Simulation summary

NaTiIr2 (#225), element: Ir | r2SCAN, with a core hole | average Ir 4f7/2 binding energy (core-hole method) 59.57 eV | maximum Ir 4f7/2 BE difference between sites 0.00 eV
LiTiIr2 (#139), element: Ir | r2SCAN, with a core hole | average Ir 4f7/2 binding energy (core-hole method) 59.77 eV | maximum Ir 4f7/2 BE difference between sites 0.16 eV